Calculated properties

r2SCAN meta-GGA gives a complex of a Li-on-Ga substitution and a N-on-O substitution (Li(Ga)–N(O)) in monoclinic gallium oxide (charge +2, at a 3-fold site of O and a 4-fold site of Ga, C1 symmetry, atom: the defect's N, with 2 O, 1 Ga and 1 Li as neighbours) a highest single-atom vibrational wavenumber with all other atoms frozen of 901 cm⁻¹, an Einstein wavenumber along the intermediate principal axis (all other atoms fixed) of 807 cm⁻¹ and a lowest vibrational wavenumber from the single-atom partial Hessian (all other atoms frozen) of 375 cm⁻¹.
r2SCAN+rVV10 predicts that one Mg adatom on a (101) α-cristobalite SiO2 slab with 4.9 F atoms/nm² (no reaction with the surface) (remark: this method missed its lab check) has an E_bind vs. free atom (> 0 if bound) of 0.13 eV.
r2SCAN on r2SCAN+rVV10 geometries predicts that one Ar atom in amorphous Sc2O3 (at one cell's lowest site, centred 2.34 Å from the nearest atom of the undisturbed glass, closest contact Ar to Sc 2.56 Å) (remark: not checked against measurements; a learned potential made the glass) has a dissolution energy (referenced to the free gas, negative if favorable) of 1.83 eV.
RPBE on r2SCAN+rVV10 geometries gives one In atom on free-standing pristine monolayer h-BN, at 2% biaxial tension (remark: not checked against measurements) an out-of-plane migration barrier through the layer from the landing site of 8.91 eV.